First-principles data

α-Al2O3 (0001) (hydroxylated, bridging OH: 15.3 nm⁻²), C atom (in a molecule with no bond to the surface; bonded to 3 H and C) of intact adsorbed BuPO3H2, coverage 0.73 per nm²; r²SCAN ΔSCF on r²SCAN+rVV10 geometries (remark: not checked against measurements); core-level C 1s binding-energy shift (relative to C bonded to 3 H and C in gaseous BuPO3H2) -0.81 eV; initial-state part of the C 1s shift (relative to C bonded to 3 H and C in gaseous BuPO3H2) -0.37 eV; final-state (screening) part of the C 1s shift (relative to C bonded to 3 H and C in gaseous BuPO3H2) -0.44 eV
α-cristobalite SiO2(101) with 4.9 single silanols per nm², C atom (in C6H17HfN2S; bonded to 2 H, N and C; one of 2 alike) of the adsorbed product of the step O-Hf(NEtMe)3* + H2S → O-Hf(NEtMe)2(SH)* + HNEtMe (earlier: Hf(NEtMe)4 binds at O-H and loses NEtMe as HNEtMe), coverage 0.61 per nm²; PBEsol ΔSCF on r²SCAN+rVV10 geometries (remark: not checked against measurements; the product may have lower forms); core-level C 1s binding-energy shift (relative to C bonded to 2 H, N and C in gaseous Hf(NEtMe)4) -0.27 eV
bare, unpassivated (001) surface of the monoclinic polymorph of HfO2, C atom (bonded to 3 H and Si; one of 3 alike) of intact adsorbed SiMe3(NMe2), coverage 0.95 per nm²; PBEsol ΔSCF on r²SCAN+rVV10 geometries (remark: not checked against measurements; the surface is metastable, as it has a lower form; a bond of the surface opens); core-level C 1s binding-energy shift (relative to C bonded to 3 H and Si in gaseous SiMe3(NMe2)) -0.07 eV
bare AlN(10-10), C atom (in C10H24N3W; bonded to 3 H and C; one of 6 alike) of reacted W(NtBu)2(NMe2)2 (split into C10H24N3W (on Al and N) and C2H6N (on Al)), coverage 0.59 per nm²; r²SCAN ΔSCF on r²SCAN+rVV10 geometries (remark: not checked against measurements; other products may be lower); core-level C 1s binding-energy shift (relative to C bonded to 3 H and C in gaseous W(NtBu)2(NMe2)2) 0.15 eV; initial-state part of the C 1s shift (relative to C bonded to 3 H and C in gaseous W(NtBu)2(NMe2)2) 1.02 eV; final-state (screening) part of the C 1s shift (relative to C bonded to 3 H and C in gaseous W(NtBu)2(NMe2)2) -0.87 eV
Ir(111), with a quarter layer of O in fcc hollows (2×2), C atom (bonded to O and 3 C) of intact adsorbed tBuOH, coverage 0.98 per nm²; PBEsol ΔSCF on r²SCAN+rVV10 geometries (remark: not checked against measurements); core-level C 1s binding-energy shift (relative to C bonded to O and 3 C in gaseous tBuOH, after adding the adsorbate-free surface's work function) -0.28 eV
SiO2/4H-SiC (polar faces), C atom (bonded to 4 Si at 1.87 to 2.01 Å; 2.9 Å from the defect's centre; 1.5 Å into the 4H-SiC from the interface at the Si face (0001) of 4H-SiC) at a C vacancy (charge 0; 3.8 Å into the 4H-SiC from the interface at the Si face (0001) of 4H-SiC) in a stack; r²SCAN ΔSCF on HSE06 geometries (remark: atoms' shifts narrowly missed their lab check; one small model of the interface); core-level C 1s binding-energy shift (relative to the same atom without the defect) 0.13 eV
NH2- and NH-covered beta-phase Si3N4(0001) (6.0 and 6.0 per nm², respectively), C atom (in a molecule with no bond to the surface; bonded to H, C and 2 Co) of intact adsorbed dicobalt hexacarbonyl tert-butylacetylene, coverage 0.67 per nm²; HSE06 ΔSCF on r²SCAN+rVV10 geometries (remark: not checked against measurements; less sure, as electrons probably drifted into a level that the hole pulls down); core-level C 1s binding-energy shift (relative to C bonded to H, C and 2 Co in gaseous CCTBA) -1.10 eV
Si(100)-(2×1):H,OH with one of each on every dimer and all OH along the same edge of the row, C atom (in CH2O; bonded to 2 H and O, and to Si of the surface) of reacted HCHO (inserted into a surface Si-Si bond), coverage 0.85 per nm²; PBEsol ΔSCF on r²SCAN+rVV10 geometries (remark: not checked against measurements; the surface is metastable, as it has a lower form; other products may be lower); core-level C 1s binding-energy shift (relative to C bonded to 2 H and O in gaseous HCHO) -4.43 eV